First-principles data

According to rev-vdW-DF2, Mo3VS7Se in P3m1 (-1.5% biaxial strain in the (0001) plane) has a density of states within about 0.4 eV of the Fermi level of 0.204 states/eV per atom, a spin polarisation near the Fermi level of -9.89 %, a largest spin moment on one atom of 0.608 μB, an energy relative to the unstrained cell of 6.771 meV/atom and a mean in-plane stress, positive in tension of -3.989 GPa.

According to PBE, cubic caesium lead fluoride (+0.75% biaxial strain in the (001) plane) (remark: doubtful; without LO-TO splitting) has a top optical phonon of 156 cm-1.

According to HSE06@PBE, ZnPbS2 in P3m1 (on the lattice of HgZnS2) has a calculated band gap of 1.0 eV.

At the PBEsol level, cubic trivanadium silicide (at 12 GPa) shows a calculated band gap of 0.0 eV. In experiments on V3Si (Pm-3n) at ambient pressure, the band gap is 0 eV (a metal, no gap).